Simulation summary

At the r2SCAN ΔSCF on r2SCAN+rVV10 geometries level, a C atom (bonded to 3 H and C; one of 2 alike) of intact adsorbed AlMe2(OiPr) on (111) surface of TiN with a full NH overlayer where the next nitrogen layer would lie (coverage 1.08 per nm²) (remark: not checked against measurements; an idealized termination) shows an initial-state part of the C 1s shift (relative to C bonded to 3 H and C in gaseous AlMe2(OiPr), after adding the adsorbate-free surface's work function) of -1.06 eV.

According to r2SCAN ΔSCF on r2SCAN+rVV10 geometries, a C atom (in C7H13HfN2; bonded to H, 2 C and Hf; one of 5 alike) of the adsorbed product of the step N-Hf(C5H5)(NMe2)2* + NH3 → N-Hf(C5H5)(NH2)(NMe2)* + HNMe2 (earlier: HfCp(NMe2)3 binds at N-H and loses NMe2 as HNMe2) on β-Si3N4(0001) with 6.0 NH2 and 6.0 NH per nm² (coverage 0.67 per nm²) (remark: not checked against measurements; the product may have lower forms) has an initial-state part of the C 1s shift (relative to C bonded to H, 2 C and Hf in gaseous HfCp(NMe2)3) of -0.25 eV.

At the r2SCAN ΔSCF on r2SCAN+rVV10 geometries level, a C atom (bonded to 2 H, C and S) of intact adsorbed EtSH on bare Cu2O(111) (coverage 0.81 per nm²) (remark: not checked against measurements; another termination may be more stable; the surface is metastable, as it has a lower form) shows an initial-state part of the C 1s shift (relative to C bonded to 2 H, C and S in gaseous EtSH) of 1.29 eV.

According to r2SCAN ΔSCF on r2SCAN+rVV10 geometries, a C atom (bonded to 2 H and 2 C; one of 2 alike) of intact adsorbed tricarbonyl(1,3-cyclohexadiene)ruthenium on pristine Cu(111) (coverage 1.14 per nm²) (remark: not checked against measurements; partly dissociated, with a bond stretched by over 18%; at best metastable, as a reacted form is lower) has an initial-state part of the C 1s shift (relative to C bonded to 2 H and 2 C in gaseous Ru(chd)(CO)3, after adding the adsorbate-free surface's work function) of 0.80 eV.

At the r2SCAN ΔSCF on r2SCAN+rVV10 geometries level, a C atom (in C3H9Si; bonded to 3 H and Si; one of 3 alike) of the adsorbed product of the step O-H* + SiMe3(NMe2) → O-SiMe3* + HNMe2 on hydroxylated monoclinic HfO2(001), with 7.6 bridging OH per nm² (coverage 0.95 per nm²) (remark: not checked against measurements; the product may have lower forms) shows a C 1s core-level shift in the initial-state approximation, referenced to C bonded to 3 H and Si in gaseous Me3SiNMe2 of 0.28 eV.